- KNbF6 [P42/mcm], Sn substituting for Nb, 1 in 4: GGA-PBE unit-cell edge length a 5.374 angstrom, c 10.00 angstrom, mean dopant–neighbour distance over the 6 closest atoms 2.003 angstrom, ΔV/V (per-atom volumes) 1.154 %